Calculated properties

Crystal; Space group; Theory; Shear modulus of elasticity [GPa]; Young's modulus [GPa]
ZnAl; P63/mmc; r2SCAN+rVV10; 44; 114
CsLiB2C14; Pmmm; DFT (LDA); 75; 187
Ga5O6N; P63mc; r2SCAN+rVV10; 61; 162
orthorhombic Mo2NbCuSe6; Cmc21; r2SCAN+rVV10; 40; 102